crystal & symmetry & case & functional & remark & cutoff phonon mean free path for 50% accumulation of κ$_{lat}$ [nm] \\
\hline
ZnInGaO4 & R3m & Fe on Ga's site, ordered model, neutral, 5 unpaired electrons, 1e20 defects/cm³, 300 K, relaxation-time approximation & PBEsol (partly with r2SCAN force constants) + T-matrix and Boltzmann transport & the same calculation in r2SCAN missed its lab check; leaves out scattering by the defect's spin or reorientation; the real, disordered material conducts heat much less well & 150 \\